HSE gives Hf_Sc (site 1 of 3) in MgSc3Pt2 (Pmc21) (substituted fraction x = 1/12) an electronic DOS in a window of about ±0.4 eV centered on the Fermi energy of 0.593 states/eV per atom.
r²SCAN predicts that Ge_Cu in LaCuO3 (R-3c) (substituted fraction x = 1/8) has an electronic DOS in a window of about ±0.4 eV centered on the Fermi energy of 0.262 states/eV per atom.
LDA gives NaAlSi (P4/nmm) an electronic DOS in a window of about ±0.4 eV centered on the Fermi energy of 0.150 states/eV per atom.
HSE gives AgCuIn2Bi2 (F222) an electronic DOS in a window of about ±0.4 eV centered on the Fermi energy of 0.332 states/eV per atom.
LDA+U predicts that CuO (I4/m) has an electronic DOS in a window of about ±0.4 eV centered on the Fermi energy of 0.514 states/eV per atom.
GGA-PBEsol gives Se_Cu in La2Cu2O5 (Pbam) (substituted fraction x = 1/8) an electronic DOS in a window of about ±0.4 eV centered on the Fermi energy of 0.196 states/eV per atom.
HISS predicts that ZrTaCo4 (F-43m) has an electronic DOS in a window of about ±0.4 eV centered on the Fermi energy of 0.452 states/eV per atom, an electron spin polarization in an energy window around E_F of 41.76 % and a maximum atom-resolved spin moment of 1.826 Bohr magnetons.
r2SCAN+SOC gives Ge_Al in NbWAlC (P-3m1) (substituted fraction x = 1/8) an electronic DOS in a window of about ±0.4 eV centered on the Fermi energy of 0.433 states/eV per atom.
SOGGA gives Zr4CoNi3 (Pmm2) an electronic DOS in a window of about ±0.4 eV centered on the Fermi energy of 0.805 states/eV per atom.
r2SCAN+SOC gives F_i^{×} in Zr3TiTe8 (C2/m) (24-atom host supercell) an electronic DOS in a window of about ±0.4 eV centered on the Fermi energy of 0.286 states/eV per atom.
BEEF-vdW predicts that W2Co2NiRh (C2) has an electronic DOS in a window of about ±0.4 eV centered on the Fermi energy of 1.094 states/eV per atom.
r²SCAN predicts that Zr2ScPt3Zn3 (Amm2) has an electronic DOS in a window of about ±0.4 eV centered on the Fermi energy of 0.642 states/eV per atom, a modulus of rigidity (Hill average) of 41.65 GPa, an E_VRH of 114.3 GPa, an energy of mixing ΔE_mix (reference states: ScPtZn and ZrPtZn, both in space group P-62m) of 3.105 meV per atom, a ν_VRH of 0.372 and a longitudinal wave velocity of the polycrystalline aggregate of 4.358 km s⁻¹.
GGA-PBEsol gives Mn_Cu in theta-Al2Cu (25% Mn doping) an electronic DOS in a window of about ±0.4 eV centered on the Fermi energy of 0.486 states/eV per atom, an electron spin polarization in an energy window around E_F of -8.40 %, a net spin magnetization integrated over the cell of 1.672 Bohr magnetons and a maximum atom-resolved spin moment of 1.568 Bohr magnetons.
HSE predicts that O_i^{×} in W2TiVO8 (Imm2) (36-atom host supercell) has an electronic DOS in a window of about ±0.4 eV centered on the Fermi energy of 0.090 states/eV per atom, an electron spin polarization in an energy window around E_F of 16.94 %, a net spin magnetization integrated over the cell of 6.599 Bohr magnetons and a maximum atom-resolved spin moment of 1.659 Bohr magnetons.
GGA-PBEsol gives Fe_Ir in MnIrCoGe (F-43m) (substituted fraction x = 1/8) an electronic DOS in a window of about ±0.4 eV centered on the Fermi energy of 0.388 states/eV per atom, an electron spin polarization in an energy window around E_F of 66.63 %, a net spin magnetization integrated over the cell of 39.01 Bohr magnetons and a maximum atom-resolved spin moment of 3.215 Bohr magnetons.
GGA-PBEsol predicts that v_Te^{×} in Ta4CuTe4Se4 (I-4m2) (26-atom host supercell) (remark: doubtful: the average over energy may be far from the value at the Fermi level itself, and can even change the other way) has an electronic DOS in a window of about ±0.4 eV centered on the Fermi energy of 0.459 states/eV per atom.
SOGGA predicts that v_Hf^{×} in HfNbRh6 (P4/mmm) (32-atom host supercell) has an electronic DOS in a window of about ±0.4 eV centered on the Fermi energy of 0.922 states/eV per atom.
HSE gives v_Ru^{×} in Zr4RuPd (P4/mmm) (24-atom host supercell) an electronic DOS in a window of about ±0.4 eV centered on the Fermi energy of 0.613 states/eV per atom.
r²SCAN gives a neutral Co vacancy (16-fold site) in ZrCo5 (F-43m) (24-atom cell) an electronic DOS in a window of about ±0.4 eV centered on the Fermi energy of 0.946 states/eV per atom, an electron spin polarization in an energy window around E_F of -62.56 %, a net spin magnetization integrated over the cell of 27.59 Bohr magnetons and a maximum atom-resolved spin moment of 1.891 Bohr magnetons.
GFN1-xTB (tight binding) predicts that Sn substituting for Si in Ge3SiC4 (Pm) (1 in 4) (remark: doubtful: it relaxed to a cell whose proportions differ from the given one's by over 8%) has an electronic DOS in a window of about ±0.4 eV centered on the Fermi energy of 0.251 states/eV per atom.
MS0 predicts that Ag12Ga3Sn (P4/mmm) (remark: doubtful: the k-mesh, or the interpolation on it, may be too coarse) has an electronic DOS in a window of about ±0.4 eV centered on the Fermi energy of 0.334 states/eV per atom.
GGA-PBEsol gives a neutral Hf-on-Cu antisite in HfNiCuIn (P-3m1) (32-atom cell) an electronic DOS in a window of about ±0.4 eV centered on the Fermi energy of 0.564 states/eV per atom.
r2SCAN+SOC predicts that Ga substituting for B in Pd13B2 (P-1) (1 in 4) has an electronic DOS in a window of about ±0.4 eV centered on the Fermi energy of 0.974 states/eV per atom.
r²SCAN predicts that Cr substituting for Fe (next to 3 Co, 10 Fe and 1 Ge) in Fe6CoGe (R-3m) (1 in 24) has an electronic DOS in a window of about ±0.4 eV centered on the Fermi energy of 0.521 states/eV per atom, an electron spin polarization in an energy window around E_F of -16.26 %, a net spin magnetization integrated over the cell of 70.21 Bohr magnetons and a maximum atom-resolved spin moment of 2.950 Bohr magnetons.